Simulation summary

Compound & Case & Method & Remark & Transition level above valence band of amorphous InGaZnO4 (+1/0) [eV] \\
\hline
N-on-O substitutional defect near the amorphous SiO$_{2}$/amorphous InGaZnO$_{4}$ heterointerface & layer: amorphous InGaZnO$_{4}$, distance from interface 1: 2.5 Å, bonded atoms: 1 Ga + 1 In + 1 Zn & HISS & one site in one model; a metastable level in HSE06; includes a wider rearrangement of the stack; not converged with the cell's size; the same calculation in HSE06 missed its lab check & 1.87 \\